DFT results

gas-phase reaction CH3CH2SH + cyclo[NHSiH2NHSiH2] → CH3CH2SSiH2NHSiH2NH2, second reactant: a molecular model of a silazane ring of two Si; surface modeled: silicon nitride
functional: ωB97M-V//ωB97X-D3(BJ)
Eckart tunneling coefficient of the highest-lying transition state at 100 °C: 3.7
Eckart tunneling coefficient of the highest-lying transition state at 200 °C: 2.1
Eckart tunneling coefficient of the highest-lying transition state at 300 °C: 1.6
Eckart tunneling coefficient of the highest-lying transition state at 400 °C: 1.4

ligand-exchange pathway from Si(CH3)4 + Zn(C2H5)2 to Si(CH2CH3)(CH3)3 + Zn(C2H5)(CH3) in the gas phase
functional: ωB97M-V//ωB97X-D3(BJ)
Eckart tunneling coefficient of the highest-lying transition state at 100 °C: 1
Eckart tunneling coefficient of the highest-lying transition state at 200 °C: 1
Eckart tunneling coefficient of the highest-lying transition state at 300 °C: 1
Eckart tunneling coefficient of the highest-lying transition state at 400 °C: 1

the gas-phase abstraction Ru(dmbd)(CO)3 + NH2 → Ru(CH3C(CH2)C(CH2)CH2)(CO)3 + NH3, dmbd: 2,3-dimethylbutadiene
functional: ωB97M-V//ωB97X-D3(BJ)
Eckart tunneling coefficient of the highest-lying transition state at 100 °C: 8.7
Eckart tunneling coefficient of the highest-lying transition state at 200 °C: 3.8
Eckart tunneling coefficient of the highest-lying transition state at 300 °C: 2.5
Eckart tunneling coefficient of the highest-lying transition state at 400 °C: 1.9

the gas-phase reaction Hf(CH3)2Cp2 + cyclo[NHSiH2NHSiH2] → Hf(cyclo[NSiH2NHSiH2])(CH3)2Cp + CpH, second reactant: a molecular model of a silazane ring of two Si; surface modeled: silicon nitride
functional: ωB97M-V//ωB97X-D3(BJ)
Eckart tunneling coefficient of the highest-lying transition state at 100 °C: 3.2
Eckart tunneling coefficient of the highest-lying transition state at 200 °C: 2
Eckart tunneling coefficient of the highest-lying transition state at 300 °C: 1.6
Eckart tunneling coefficient of the highest-lying transition state at 400 °C: 1.4

TaI5 + CH3OH → Ta(CH3O)I4 + HI (gas-phase protonolysis)
functional: ωB97M-V//ωB97X-D3(BJ)
Eckart tunneling coefficient of the highest-lying transition state at 100 °C: 1
Eckart tunneling coefficient of the highest-lying transition state at 200 °C: 1
Eckart tunneling coefficient of the highest-lying transition state at 300 °C: 1
Eckart tunneling coefficient of the highest-lying transition state at 400 °C: 1

HfCl4 + CH3OH → Hf(CH3O)Cl3 + HCl (gas-phase protonolysis)
functional: ωB97M-V//ωB97X-D3(BJ)
Eckart tunneling coefficient of the highest-lying transition state at 100 °C: 1
Eckart tunneling coefficient of the highest-lying transition state at 200 °C: 1
Eckart tunneling coefficient of the highest-lying transition state at 300 °C: 1
Eckart tunneling coefficient of the highest-lying transition state at 400 °C: 1

gas-phase ligand exchange Ru(C2H5)Cp(CO)2 + Si2H6 → RuHCp(CO)2 + CH3CH2SiH2SiH3
functional: ωB97M-V//ωB97X-D3(BJ)
Eckart tunneling coefficient of the highest-lying transition state at 100 °C: 1
Eckart tunneling coefficient of the highest-lying transition state at 200 °C: 1
Eckart tunneling coefficient of the highest-lying transition state at 300 °C: 1
Eckart tunneling coefficient of the highest-lying transition state at 400 °C: 1

gas-phase reaction Ru(dmpd)2 + Si(NH2)4 → Ru(NHSi(NH2)3)(dmpd) + Hdmpd, second reactant: a molecular model of an amino group; surface modeled: silicon nitride; Hdmpd: 2,4-dimethyl-1,3-pentadiene, dmpd: 2,4-dimethylpentadienyl
functional: ωB97M-V//ωB97X-D3(BJ)
Eckart tunneling coefficient of the highest-lying transition state at 100 °C: 1.3
Eckart tunneling coefficient of the highest-lying transition state at 200 °C: 1.2
Eckart tunneling coefficient of the highest-lying transition state at 300 °C: 1.1
Eckart tunneling coefficient of the highest-lying transition state at 400 °C: 1.1

gas-phase protolysis MoH2Cp2 + HCOOH → MoH(HCOO)Cp2 + H2
functional: ωB97M-V//ωB97X-D3(BJ)
Eckart tunneling coefficient of the highest-lying transition state at 100 °C: 1.2
Eckart tunneling coefficient of the highest-lying transition state at 200 °C: 1.1
Eckart tunneling coefficient of the highest-lying transition state at 300 °C: 1.1
Eckart tunneling coefficient of the highest-lying transition state at 400 °C: 1.1

the gas-phase protolysis WCl5 + N2H4 → W(NH2NH)Cl4 + HCl
functional: ωB97M-V//ωB97X-D3(BJ)
Eckart tunneling coefficient of the highest-lying transition state at 100 °C: 1
Eckart tunneling coefficient of the highest-lying transition state at 200 °C: 1
Eckart tunneling coefficient of the highest-lying transition state at 300 °C: 1
Eckart tunneling coefficient of the highest-lying transition state at 400 °C: 1

gas-phase reaction Mo(CO)5 + Si(OH)(CH3)(OSiH3)2 → MoH(OSi(CH3)(OSiH3)2)(CO)5, second reactant: a molecular model of a silanol beside a methyl; surface modeled: a low-k organosilicate
functional: ωB97M-V//ωB97X-D3(BJ)
Eckart tunneling coefficient of the highest-lying transition state at 100 °C: 2.8
Eckart tunneling coefficient of the highest-lying transition state at 200 °C: 1.8
Eckart tunneling coefficient of the highest-lying transition state at 300 °C: 1.5
Eckart tunneling coefficient of the highest-lying transition state at 400 °C: 1.3

MoF6 + H2O2 → Mo(OOH)F5 + HF (gas-phase protonolysis)
functional: ωB97M-V//ωB97X-D3(BJ)
Eckart tunneling coefficient of the highest-lying transition state at 100 °C: 1.1
Eckart tunneling coefficient of the highest-lying transition state at 200 °C: 1.1
Eckart tunneling coefficient of the highest-lying transition state at 300 °C: 1
Eckart tunneling coefficient of the highest-lying transition state at 400 °C: 1